First-principles data

At the PBEsol on HSE06 geometries level, lithium on the zinc site neighboring sulfur on the oxygen site (LiZn–SO) in ZnO (charge 0, spin 1/2, about Cs symmetry, nucleus: Zn with 3 O at 1.93 to 1.95 Å and 1 S at 2.30 Å, 2.3 Å from the atom with the most spin) (remark: this charge is never the stable one) shows a CQ(⁶⁷Zn) of 15.9 MHz and a spin density integrated over the atom's Voronoi cell of 0.015 electrons.